## monoclinic ordered Si0.5Ge0.5 (space group C2/c)
Tersoff (force field) results
energy relative to the Pmma ordering: -1.444 meV per atom